formula & case & method & remark & result \\
\hline
vitreous GeSe₂ & reaction Ge-Se + HBr → Ge-Br + H-Se of one molecule with one Ge-Se bond, for one representative 2.36 Å Ge–Se bond, attacked Ge coordinated by 4 Se, leaving Se by 2 Ge, Ge–Se–Ge angle 102° & PBE0-D3(BJ) on r2SCAN+rVV10 geometries & a learned potential made the glass & calculated gap of the cell at Γ (before the molecule comes) 2.59 eV; calculated gap of the cell at Γ (with the molecule beside it, before it reacts) 2.40 eV; calculated gap of the cell at Γ (at the transition state) 2.01 eV; calculated gap of the cell at Γ (in the product) 2.62 eV \\
amorphous Zr2Al2O7 & reaction Zr-O + HBr → Zr-Br + H-O of one molecule with one Zr-O bond, at one 2.17 Å bond picked as typical, with the attacked Zr bonded to 8 O, and the leaving O to 1 Al and 2 Zr at angles of 97° and 112° to the bond & r2SCAN+rVV10 & a learned potential made the glass & calculated gap of the cell at Γ (before the molecule comes) 4.17 eV \\
vitreous ZrO₂ & reaction Zr-O + CH3OH → Zr-OCH3 + H-O of one molecule with one Zr-O bond, at a typical 2.13 Å bond making Zr–O–Zr angles of 110° and 143°, target Zr bonded to 6 O, leaving O to 3 Zr & PBE0-D3(BJ) on r2SCAN+rVV10 geometries & a learned potential made the glass & calculated gap of the cell at Γ (before the molecule comes) 6.01 eV \\
vitreous SrTiO₃ & reaction Sr-O + NH3 → Sr-NH2 + H-O of one molecule with one Sr-O bond, at one 2.79 Å bond picked as typical, with the attacked Sr bonded to 8 O, and the leaving O to 3 Ti and 2 Sr at angles of 75°, 83°, 88° and 161° to the bond & PBE0-D3(BJ) on r2SCAN+rVV10 geometries & a learned potential made the glass; the attacked bond doesn't fully break & calculated gap of the cell at Γ (at the transition state) 5.47 eV; calculated gap of the cell at Γ (in the product) 5.05 eV \\
vitreous WO₃ & reaction W-O + HCl → W-Cl + H-O of one molecule with one W-O bond, for one representative 1.93 Å W–O bond, attacked W coordinated by 6 O, leaving O by 2 W, W–O–W angle 109° & PBE0-D3(BJ) on r2SCAN+rVV10 geometries & a learned potential made the glass; its cells are open ones, with large voids & calculated gap of the cell at Γ (before the molecule comes) 4.51 eV; calculated gap of the cell at Γ (with the molecule beside it, before it reacts) 4.02 eV \\
amorphous Al3O3N & reaction Al-O + H2 → Al-H + H-O of one molecule with one Al-O bond, at one 1.74 Å bond picked for a low transition state, with the attacked Al bonded to 3 O and 1 N, and the leaving O to 3 Al at angles of 117° and 126° to the bond & PBE0-D3(BJ) on r2SCAN+rVV10 geometries & a learned potential made the glass & calculated gap of the cell at Γ (before the molecule comes) 5.61 eV; calculated gap of the cell at Γ (with the molecule beside it, before it reacts) 5.70 eV \\
non-crystalline SiOCN with 11 atom % H (represented by Si₄₀O₄₀N₁₈C₁₀H₁₄) & reaction Si-N + HBr → Si-Br + H-N of one molecule with one Si-N bond, one typical 1.74 Å bond, attacked Si coordination: 3 O + 1 N, leaving N coordination: 1 H + 2 Si, angles to the bond at that N: 107°, 139° & r2SCAN+rVV10 & the glass is a bond-switching model; the attacked bond doesn't fully break & calculated gap of the cell at Γ (at the transition state) 4.36 eV; calculated gap of the cell at Γ (in the product) 4.15 eV \\
borophosphosilicate glass with three B and two P to 14 Si (modelled as Si28B6P4O75) & reaction B-O + H2S → B-SH + H-O of one molecule with one B-O bond, at one 1.36 Å bond picked for a low product, with the attacked B bonded to 3 O, and the leaving O to 1 B and 1 Si at an angle of 149° to the bond & PBE0-D3(BJ) on r2SCAN+rVV10 geometries & the glass is a bond-switching model & calculated gap of the cell at Γ (before the molecule comes) 7.81 eV; calculated gap of the cell at Γ (with the molecule beside it, before it reacts) 5.95 eV; calculated gap of the cell at Γ (at the transition state) 7.49 eV; calculated gap of the cell at Γ (in the product) 7.19 eV \\
porous organosilicate glass (SiCOH) with two methyl groups to three Si (modelled as Si27C18O45H54) & reaction Si-O + H2S → Si-SH + H-O of one molecule with one Si-O bond, at one 1.61 Å bond picked for a low transition state, with the attacked Si bonded to 4 O, and the leaving O to 2 Si at an angle of 146° to the bond & PBE0-D3(BJ) on r2SCAN+rVV10 geometries & the glass is a bond-switching model & calculated gap of the cell at Γ (before the molecule comes) 7.70 eV; calculated gap of the cell at Γ (with the molecule beside it, before it reacts) 6.58 eV; calculated gap of the cell at Γ (at the transition state) 6.18 eV; calculated gap of the cell at Γ (in the product) 6.62 eV \\
vitreous InGaZnO₄ & reaction In-O + HBr → In-Br + H-O of one molecule with one In-O bond, site picked for a low product: 2.07 Å bond, attacked In coordinated by 6 O, leaving O coordinated by 1 Ga and 2 In at 98°, 159° to the bond & PBE0-D3(BJ) on r2SCAN+rVV10 geometries & a learned potential made the glass; the molecule falls apart with no barrier & calculated gap of the cell at Γ (in the product) 3.46 eV \\
vitreous AlN & reaction Al-N + CH3OH → Al-OCH3 + H-N of one molecule with one Al-N bond, one scissile bond of 1.86 Å picked for a low-energy TS, attacked Al centre bearing 4 N, departing N bearing 4 Al at 86°, 107° and 162° to the scissile bond & r2SCAN+rVV10 & a learned potential made the glass & calculated gap of the cell at Γ (before the molecule comes) 2.69 eV \\
vitreous Zn₂SiO₄ & reaction Si-O + HCl → Si-Cl + H-O of one molecule with one Si-O bond, for one 1.63 Å Si–O bond chosen for a low-energy transition state, attacked Si bonded to 4 O, leaving O bonded to 1 Si and 2 Zn at 98° and 110° to that bond & PBE0-D3(BJ) on r2SCAN+rVV10 geometries & a learned potential made the glass & calculated gap of the cell at Γ (before the molecule comes) 4.84 eV \\